1. Mg2Ni3Cu [R-3m], compare: elements: LDA LDA equilibrium volume 12.49 Å3/atom, E_f (LDA) -0.197 eV atom⁻¹
2. Mo2NZn [P63/mmc, No. 194], (10-11) surface plane: PBEsol work function 4.50 eV
3. A15 triniobium germanide, (111) surface plane: r2SCAN+rVV10 work function 3.86 eV
4. Ni2RuV5 [Pmm2, No. 25]: r²SCAN (remark: the magnetic order is undecided) largest atom-resolved magnetic moment 0.54 μ_B, volume magnetization μ_0M 0.00 T, unsigned degree of spin polarisation at E_F 0.00 %, energy change from FM to the most stable non-FM ordering -3 meV per magnetic atom
5. sodium bismuth disulfide [P41212, No. 92]: HSE06 with spin-orbit coupling minimum direct gap minus fundamental gap from HSE06 with spin-orbit coupling 0.00 eV, HSE06 band gap reduction due to spin-orbit coupling 0.66 eV
6. KTiON [I212121]: r²SCAN volume 16.6 Å3/atom
7. F32Ge8Hf2MoTa [P-1, No. 2]: r2SCAN+rVV10 modulus of rigidity 12 GPa, Young modulus 31 GPa
8. Ag15Al7Cm[BO3(OH)](BO4)7 [P1]: r²SCAN bulk modulus B_0 135 GPa
9. AsK5Mo4O16 [P-1, No. 2], neutral vacancy on the oxygen sublattice, O-rich: r²SCAN formation energy 4.14 eV
10. Mg32OTe31 [P-43m, No. 215]: r2SCAN+rVV10 net magnetic moment μ 0.00 μ_B/atom
11. B3FO5Sr [P21, No. 4]: r²SCAN modulus of rigidity 89 GPa, Young modulus 215 GPa
12. As2Ca3Cd2Se2 [R-3m, No. 166]: r2SCAN+rVV10 ρ_calc 4.85 g/cc, signed distance to the hull of all other phases (positive above) 12 meV per atom, E_coh 3.75 eV atom⁻¹
13. PtTa4Zn2 [P6222, No. 180], (0001) surface plane: r²SCAN surface formation energy 2.47 J m⁻²
14. CGe7Ni16Ta6 [Fm-3m, No. 225]: r²SCAN ρ_calc 11.60 g/cc, E_coh 5.67 eV atom⁻¹, Fermi-level density of states 0.57 per eV per atom
15. CaNaO6TaZr [P21, No. 4], pair: Ta Zr: a learned potential, in random cells that it relaxed and DFT didn't E_ord (MLIP energies, cells relaxed with the MLIP and not DFT) 11 meV per atom
16. Mg31Zn8RuO40 [P4/m], interstitial H: r2SCAN, against HSE06's band edges donor energy level below the bottom of the conduction band 1.12 eV, acceptor level above the VBM 2.12 eV, deepest defect level measured from the nearest band edge 1.12 eV, ΔE_form(H_i, q = +1) at the VBM 1.55 eV